[PBEsol on HSE06 geometries] hexagonal BN, aluminum-beryllium pair (Al_B–Be_B), at the measured lattice, charge +1, spin 1, about C1 symmetry, nucleus: Be with 3 N at 1.55 to 1.58 Å, part of the defect, 1.58 Å from the atom with the most spin: A_iso(⁹Be) = 3.05 MHz, dipolar hyperfine coupling constant T of ⁹Be (A∥ = a_iso + 2T) = -0.58 MHz, ⁹Be nuclear quadrupolar coupling constant C_Q = 2.14 MHz, spin-up minus spin-down electron count in the atom's Voronoi cell = 0.009 electrons